First-principles data

γ-HMnO$_2$ ([100]–[010] shear strain: +1.5%) was studied in DFT-PBEsol, where its CBM effective mass equals 1.51 m₀.
Within DFT-PBEsol, a nanosheet of CdTeMoO$_6$ is found to have a CBM effective mass of 1.04 m₀.